Simulation summary

According to BEEF-vdW, NaAc2FeSe6 (Fm-3m) (remark: doubtful) has a spin polarization near the Fermi level of -52.05 %.

At the GGA-PBEsol level, Cu3Fe5 (R-3m) (remark: doubtful) shows a spin polarization near the Fermi level of -35.81 %.

At the GGA-PBEsol level, Mg2LaSmCu4 (P-6m2) (+1% uniaxial strain along [0001]) shows a spin polarization near the Fermi level of 65.35 %, a largest local spin magnetic moment μ_spin of 5.513 μ_B, a strain energy per atom of 0.106 meV/atom and a stress along the uniaxial loading direction (positive for tension) of 0.182 GPa.

At the LAK level, Ni9LaMg2 (R-3m) (remark: doubtful) shows a spin polarization near the Fermi level of -59.12 % and a largest local spin magnetic moment μ_spin of 0.542 μ_B.